low-density amorphous structure of InGaZnO₄ at 4.75 grams per cubic centimetre, O atom (bonded to 2 In and 1 Zn; 3.60 Å from the defect) at an O vacancy holding one H (charge +1; as H on metal; the missing O was bonded to 1 In, 1 Ga and 2 Zn; nearest metals Zn at 1.7 Å, Zn at 1.9 Å, Ga at 2.2 Å, In at 2.5 Å and Zn at 3.1 Å); HSE06 on r2SCAN geometries (remark: such values missed their lab check; a learned potential made the glass); quadrupole coupling C_Q of ¹⁷O -5.66 MHz